wurtzite GaN [P63mc], B on Ga's site next to Fe on Ga's site, net spin 4 μB at charge +1 and 5 μB at charge 0 by r2SCAN + one-dimensional multiphonon theory with HSE06 coupling (remark: may be a broken-symmetry spin state; other routes probably dominate; such values missed their lab check badly, and real capture can be far faster) => electron capture cross-section σ<sub>n</sub> at 300 K via direct multiphonon emission, defect charge q = +1 before capture 1.1e-23 cm²
amorphous InGaO_x (In/Ga = 2/1), O atom (bonded to 4 In at 2.10 to 2.48 Å), quenched, defect-free, sample ID 5 by LAK on r2SCAN geometries (remark: such values missed their lab check; a learned potential made the glass) => C_Q(¹⁷O) 2.34 MHz
polar orthorhombic (Pca21) ZrO2 with Gd on 12.5% of the cation sites and compensating vacancies on 3.12% of the O sites, clamped to the polar phase's (001) plane at +2% biaxial strain, in its own lowest orientation, one quasi-random Zr28Gd4O62 cell by LDA (remark: not checked against measurements; a more distorted form of the stress-free polar phase is lower) => energy relative to the polar orthorhombic Pca2_1 film -15.9 meV per formula unit
4H-SiC [#186], F replacing C paired with C on the Si site (F<sub>C</sub>–C<sub>Si</sub>), 4H polytype, charge -1, on the C site with 4 Si at 1.88 to 1.90 Å and the Si site with 4 C at 1.89 to 1.90 Å, atom: F with 1 Si at 1.62 Å, part of the defect by r2SCAN => ground-state partial charge on fluorine from Bader analysis -0.92 e
Mo(PF<sub>3</sub>)<sub>5</sub> on I/Mo(110) at an I precoverage of 3.4 atoms/nm², slab cell with a surface area of 1.75 nm² by rev-vdW-DF2 (remark: an adsorbed state may be short-lived) => shortest molybdenum-molybdenum bond from adsorbate to surface 2.72 Å, nearest surface Mo distance from adsorbate F 2.30 Å, nearest surface Mo distance from adsorbate P 2.34 Å, max. Mo-P bond length (adsorbate) 2.94 Å, max. F-P bond length (adsorbate) 1.74 Å
Cu [#225], ordered substitutional alloy with Pd occupying 1/16 of the Cu sites, Cu<sub>15</sub>Pd (neutral, Im-3m), loaded in tension along [110] with the transverse and shear stresses relaxed by r2SCAN (remark: not checked against measurements; earlier instabilities weren't tested) => ideal strength in tension (first peak of the true stress vs. strain curve) 5.32 GPa, engineering strain corresponding to the ideal tensile strength 7.5 %, relative change in theoretical tensile strength σ<sub>th</sub> vs. the pure host -2.0 %
gaseous Se(NMe2)(OH), name: (dimethylamido)(hydroxo)selenium by binary-encounter-Bethe (BEB) theory on G0W0 levels//ωB97X-D3(BJ) (remark: this method missed its lab check) => maximum total electron-impact ionization cross section 14.7 Å²
additional C atom in a-Mo<sub>2</sub>C, model-averaged, top saddle of the lowest-energy percolating diffusion path by r2SCAN (remark: a learned potential made the glass) => shortest C–host distance 1.58 Å, CN of C 5.3
non-crystalline In–Ga–Zn oxide with [In]:[Ga]:[Zn] = 2:1:3, Ga atom (neighbours O at 1.81, 1.82, 1.87 and 1.90 Å; nearest metal Zn at 2.80 Å), quenched, defect-free, sample ID 5 by LAK ΔSCF on r2SCAN geometries (remark: not checked against measurements; a learned potential made the glass) => Ga 2p XPS binding energy shift vs. the mean over Ga atoms in the defect-free film 0.21 eV
monoclinic HfO<sub>2</sub> [#14], Ta replacing Hf paired with Sr replacing Hf (Ta<sub>Hf</sub>–Sr<sub>Hf</sub>), charge -2, spin 1/2, about C1 symmetry, nucleus: Hf with 7 O at 2.07 to 2.26 Å, 3.41 Å from the atom with the most spin by PBEsol on HSE06 geometries (remark: hardly checked against measurements for such a metal; the isotropic part lacks core polarization) => Hf-177 isotropic HFCC 12.5 MHz, dipolar ¹⁷⁷Hf hyperfine coupling constant T (A∥ = a<sub>iso</sub> + 2T) 0.51 MHz
non-crystalline In–Ga–Zn oxide with [In]:[Ga]:[Zn] = 1:3:6, Zn atom (bonded to 4 O at 1.87 to 2.06 Å), quenched, defect-free, sample ID 7 by r2SCAN with semicore states (remark: such values missed their lab check; a learned potential made the glass) => C_Q (e²qQ/h) of ⁶⁷Zn 27.9 MHz
P interstitial in a-Ir<sub>45</sub>Ta<sub>55</sub>, inserted into the largest voids, then relaxed, average over sites by r2SCAN (remark: not checked against measurements; a learned potential made the glass) => E<sub>sol</sub> (ref. bulk P) -1.21 eV, E<sub>sol</sub> at the saddle point of the easiest hop, referenced to bulk P -0.19 eV